Simulation summary

Q: What does r2SCAN on HSE06 geometries give for N on B's site in BN [F-43m] (charge +1, spin 1/2, about C3v symmetry, nucleus: B with 4 N at 1.55 to 1.57 Å, 2.8 Å from the atom with the most spin, mean of 3 alike)?
A: The CQ(¹¹B) is -0.09 MHz and the net unpaired spin inside the atomic Voronoi polyhedron is 0.000 electrons.